When oxygen at an interstitial site (O_i) in V4GaC3 (P6_3/mmc) is calculated with r²SCAN, the interstitial oxygen binding energy is 1.82 eV, the partial atomic volume of a single added O atom is 4.6 Å³ and the change in the cell's net magnetic moment due to a single oxygen interstitial is 0.00 μ_B. We ran r²SCAN on Ca3ZnMnO6 (R-3c) and found that its average volume per atom is 11.5 Å^3/atom. We ran r²SCAN on Co8Zn4Ga3Ge (C2/m) and found that its K0 is 149 GPa. When Sr7MnSn8F48 (Fm-3m) is calculated with r2SCAN0 (remark: the magnetic order is undecided), the magnetic moment is 0.08 μB per atom. When a neutral sulfur monovacancy (VS) in Au2TeS (Cm) is calculated with r2SCAN+rVV10, the vacancy-induced change in total magnetic moment is 0.00 μ_B. When MnNi4Zn3 (P4/mmm) is calculated with r²SCAN, the magnetic moment is 0.62 μB per atom. When a (100)-oriented surface of ZnBeO2 (Pna2_1) is calculated with r2SCAN+rVV10 (remark: about 0.5 eV more on a face of like energy), the semilocal ionization energy is 6.70 eV and the EA (semi-local DFT) is 3.20 eV. We ran r²SCAN on the (105) surface of Zn8GeSi7Sb16 (I-4) and found that its γ_surf is 0.64 J m-2. We ran the study of a defect (r2SCAN, against HSE06's band edges) on nickel at an interstitial site (Ni_i) in Bi2Mg4O9 (P-3c1) and found that its E_f(defect) at EF = (EV + EC)/2 for the most favorable chemical potentials is 0.94 eV and its interstitial formation energy at mid-gap (elemental reference) is -2.23 eV. When the (10-12) surface of FeCo4Ga (P3m1) (slab: large) is calculated with r²SCAN, the r²SCAN adsorption energy of H is -0.69 eV, the r²SCAN adsorption energy of S is -2.395 eV and the r2SCAN-calculated ΔΔE_ads(H − S) is 1.71 eV. We ran r²SCAN on ScRhTe (F-43m) and found that its theoretical density is 7.40 g/cm3, its energy relative to the most stable decomposition products is -83 meV per atom and its cohesive energy is 5.11 eV/atom. When Ti2AlC MAX phase (P63/mmc) is calculated with r²SCAN, the theoretical density is 4.04 g/cm3, the energy relative to the most stable decomposition products is -13 meV per atom, the cohesive energy is 5.94 eV/atom and the N(EF) is 0.31 per eV per atom. Experiment gives Ti2AlC (P63/mmc) a density of 4.1 g/cm³ (211 MAX phase).